Ti$_{2}$TaAl$_{3}$ in Cmmm, No. 65
functional: PBEsol+DMFT
largest lasting magnetic moment of any d shell in the paramagnetic regime: 0.211 μ_B
highest instantaneous on-site magnetic moment of the d electrons: 1.632 μ_B
mass enhancement m*/m: 1.169

V$_{3}$CrSe$_{8}$ in R$\bar{3}$m, No. 166
functional: PBEsol+DMFT
largest lasting magnetic moment of any d shell in the paramagnetic regime: 2.702 μ_B
highest instantaneous on-site magnetic moment of the d electrons: 3.079 μ_B

MnPt$_{7}$ in I4/mmm, No. 139
functional: PBEsol+DMFT
largest lasting magnetic moment of any d shell in the paramagnetic regime: 4.192 μ_B
highest instantaneous on-site magnetic moment of the d electrons: 4.269 μ_B

Mn$_{2}$Ni$_{9}$Sb in P4/mmm, No. 123, substitutional Sn impurity at the Sb site ($\mathrm{Sn_{Sb}}$), sublattice concentration 1/4
functional: PBEsol+DMFT
largest lasting magnetic moment of any d shell in the paramagnetic regime: 3.402 μ_B
highest instantaneous on-site magnetic moment of the d electrons: 3.593 μ_B

Rb2MnHgCl6 in I4/mmm, S substituting for Cl, 1 in 18
functional: PBEsol+DMFT
remark: not the ground state
largest lasting magnetic moment of any d shell in the paramagnetic regime: 4.758 μ_B
highest instantaneous on-site magnetic moment of the d electrons: 4.784 μ_B

famatinite-type Cu$_{3}$AsSe$_{4}$, substitutional Fe impurity at the As site ($\mathrm{Fe_{As}}$), sublattice concentration 1/4
functional: PBEsol+DMFT
largest lasting magnetic moment of any d shell in the paramagnetic regime: 2.960 μ_B
highest instantaneous on-site magnetic moment of the d electrons: 3.122 μ_B

MnRhCoGa in F$\bar{4}$3m, No. 216
functional: PBEsol+DMFT
largest lasting magnetic moment of any d shell in the paramagnetic regime: 3.574 μ_B
highest instantaneous on-site magnetic moment of the d electrons: 3.737 μ_B

C38-type manganese aluminum germanide, substitutional Pd impurity at the Mn site ($\mathrm{Pd_{Mn}}$), sublattice concentration 1/8
functional: PBEsol+DMFT
largest lasting magnetic moment of any d shell in the paramagnetic regime: 2.397 μ_B
highest instantaneous on-site magnetic moment of the d electrons: 2.854 μ_B